Simulation summary

[r2SCAN meta-GGA] KSb2(PO4)(SO4)2 (P-1) (remark: without LO-TO splitting): highest-frequency Γ mode without LO–TO splitting = 1271 1/cm
[r2SCAN meta-GGA] silver tantalate (P-1, No. 2) (remark: without LO-TO splitting): highest-frequency Γ mode without LO–TO splitting = 810 1/cm
[r²SCAN+rVV10] GaNiTiLi (F-43m, No. 216) (remark: without LO-TO splitting): highest-frequency Γ mode without LO–TO splitting = 481 1/cm
[r2SCAN meta-GGA] InBiTl2S4 (R-3m, No. 166) (remark: without LO-TO splitting): highest-frequency Γ mode without LO–TO splitting = 266 1/cm
[r2SCAN meta-GGA] WMo4Te4Se6 (Cm) (remark: without LO-TO splitting): highest-frequency Γ mode without LO–TO splitting = 338 1/cm
[r2SCAN meta-GGA] SnLiRbO2 (C2/m, No. 12) (remark: without LO-TO splitting): highest-frequency Γ mode without LO–TO splitting = 622 1/cm
[r²SCAN+rVV10] orthorhombic germanium monosulfide (remark: without LO-TO splitting): highest-frequency Γ mode without LO–TO splitting = 338 1/cm
[r²SCAN+rVV10] BiAgLi2Br6 (C2, No. 5) (remark: without LO-TO splitting): highest-frequency Γ mode without LO–TO splitting = 245 1/cm
[r²SCAN+rVV10] CdIBr (Pmmn, No. 59) (remark: without LO-TO splitting): highest-frequency Γ mode without LO–TO splitting = 155 1/cm
[r2SCAN meta-GGA] Be2Rb2Si2O7 (Pnn2, No. 34) (remark: without LO-TO splitting): highest-frequency Γ mode without LO–TO splitting = 1167 1/cm
[r²SCAN+rVV10] Re2Pb5O12 (P-1, No. 2) (remark: without LO-TO splitting): highest-frequency Γ mode without LO–TO splitting = 1001 1/cm
[DFT (PBEsol)] lithium hexafluoroaluminate (R3, No. 146) (remark: without LO-TO splitting): highest-frequency Γ mode without LO–TO splitting = 591 1/cm
[r2SCAN meta-GGA] CsWF7 (R3) (remark: without LO-TO splitting): highest-frequency Γ mode without LO–TO splitting = 698 1/cm
[r²SCAN+rVV10] TlC2N3 (Imm2) (remark: without LO-TO splitting): highest-frequency Γ mode without LO–TO splitting = 2245 1/cm
[r2SCAN meta-GGA] layered perovskite neodymium dititanate (remark: without LO-TO splitting): highest-frequency Γ mode without LO–TO splitting = 814 1/cm
[r²SCAN+rVV10] SnThO3 (P4/nmm, No. 129) (remark: without LO-TO splitting): highest-frequency Γ mode without LO–TO splitting = 575 1/cm